DFT results

Within DFT-r2SCAN, CoPtSc3 [P-1] is found to have a Sc 3d projected DOS at the Fermi level (states/eV per Sc atom) of 0.64, a Co 3d projected DOS at the Fermi level (states/eV per Co atom) of 0.36 and a Pt 5d projected DOS at the Fermi level (states/eV per Pt atom) of 0.11.
AgCu5S4 [Pmmn] was studied in DFT-r2SCAN, where its Ag 4d projected DOS at the Fermi level (states/eV per Ag atom) equals 0.13, its Cu 3d projected DOS at the Fermi level (states/eV per Cu atom) equals 0.35 and its S 3p projected DOS at the Fermi level (states/eV per S atom) equals 0.54.
Within DFT-r2SCAN, Ag3Au2Mg2 [C2/m] is found to have an Ag 4d projected DOS at the Fermi level (states/eV per Ag atom) of 0.033 and an Au 5d projected DOS at the Fermi level (states/eV per Au atom) of 0.047.
La3O12Ti4 [Amm2] was studied in r2SCAN+U, where its La 5d projected DOS at the Fermi level (states/eV per La atom) equals 0.034, its La 4f projected DOS at the Fermi level (states/eV per La atom) equals 0.045, its Ti 3d projected DOS at the Fermi level (states/eV per Ti atom) equals 0.69 and its O 2p projected DOS at the Fermi level (states/eV per O atom) equals 0.021.
Within DFT-r2SCAN, ScB2C2 [Pbam] is found to have a Sc 3d projected DOS at the Fermi level (states/eV per Sc atom) of 0.52, a B 2p projected DOS at the Fermi level (states/eV per B atom) of 0.085 and a C 2p projected DOS at the Fermi level (states/eV per C atom) of 0.089.
BCaCo2Si [I4mm] was studied in DFT-r2SCAN, where its Ca 3d projected DOS at the Fermi level (states/eV per Ca atom) equals 0.28, its Co 3d projected DOS at the Fermi level (states/eV per Co atom) equals 0.56, its Si 3p projected DOS at the Fermi level (states/eV per Si atom) equals 0.33 and its B 2p projected DOS at the Fermi level (states/eV per B atom) equals 0.18.
SrAg2In6 [P4/mmm] was studied in DFT-r2SCAN, where its Sr 4d projected DOS at the Fermi level (states/eV per Sr atom) equals 0.41, its Ag 4d projected DOS at the Fermi level (states/eV per Ag atom) equals 0.040, its In 5s projected DOS at the Fermi level (states/eV per In atom) equals 0.11 and its In 5p projected DOS at the Fermi level (states/eV per In atom) equals 0.39.
Al5La2Pd4 [Fmmm] was studied in DFT-r2SCAN, where its La 5d projected DOS at the Fermi level (states/eV per La atom) equals 0.56, its La 4f projected DOS at the Fermi level (states/eV per La atom) equals 0.064, its Pd 4d projected DOS at the Fermi level (states/eV per Pd atom) equals 0.14 and its Al 3p projected DOS at the Fermi level (states/eV per Al atom) equals 0.35.
Cu3In2La [Cmmm] was studied in DFT-r2SCAN, where its La 5d projected DOS at the Fermi level (states/eV per La atom) equals 0.78, its La 4f projected DOS at the Fermi level (states/eV per La atom) equals 0.093, its Cu 3d projected DOS at the Fermi level (states/eV per Cu atom) equals 0.10, its In 5s projected DOS at the Fermi level (states/eV per In atom) equals 0.032 and its In 5p projected DOS at the Fermi level (states/eV per In atom) equals 0.47.
Within r2SCAN+rVV10, AuBaP [P63/mmc] is found to have a Ba 5d projected DOS at the Fermi level (states/eV per Ba atom) of 0.12, an Au 5d projected DOS at the Fermi level (states/eV per Au atom) of 0.017 and a P 3p projected DOS at the Fermi level (states/eV per P atom) of 0.051.
Within DFT-r2SCAN, Pd7P3 [R-3] is found to have a Pd 4d projected DOS at the Fermi level (states/eV per Pd atom) of 0.25 and a P 3p projected DOS at the Fermi level (states/eV per P atom) of 0.40.
BaCuP [P63/mmc] was studied in DFT-r2SCAN, where its Ba 5d projected DOS at the Fermi level (states/eV per Ba atom) equals 0.13, its Cu 3d projected DOS at the Fermi level (states/eV per Cu atom) equals 0.015 and its P 3p projected DOS at the Fermi level (states/eV per P atom) equals 0.045.
Within DFT-r2SCAN, GeLaPPd [P4/nmm] is found to have a La 5d projected DOS at the Fermi level (states/eV per La atom) of 0.43, a La 4f projected DOS at the Fermi level (states/eV per La atom) of 0.087, a Pd 4d projected DOS at the Fermi level (states/eV per Pd atom) of 0.40, a Ge 4s projected DOS at the Fermi level (states/eV per Ge atom) of 0.061, a Ge 4p projected DOS at the Fermi level (states/eV per Ge atom) of 0.43 and a P 3p projected DOS at the Fermi level (states/eV per P atom) of 0.21.
Within DFT-r2SCAN, Pd7Pt2Ga2 [Imm2] is found to have a Pd 4d projected DOS at the Fermi level (states/eV per Pd atom) of 0.52, a Pt 5d projected DOS at the Fermi level (states/eV per Pt atom) of 1.00, a Ga 4s projected DOS at the Fermi level (states/eV per Ga atom) of 0.069 and a Ga 4p projected DOS at the Fermi level (states/eV per Ga atom) of 0.17.
Within DFT-r2SCAN, GaPt3Zn2 [P-3m1] is found to have a Pt 5d projected DOS at the Fermi level (states/eV per Pt atom) of 0.41, a Zn 3d projected DOS at the Fermi level (states/eV per Zn atom) of 0.009, a Ga 4s projected DOS at the Fermi level (states/eV per Ga atom) of 0.075 and a Ga 4p projected DOS at the Fermi level (states/eV per Ga atom) of 0.40.
FeIr2 [C2/m] was studied in DFT-r2SCAN, where its Fe 3d projected DOS at the Fermi level (states/eV per Fe atom) equals 0.57 and its Ir 5d projected DOS at the Fermi level (states/eV per Ir atom) equals 0.68.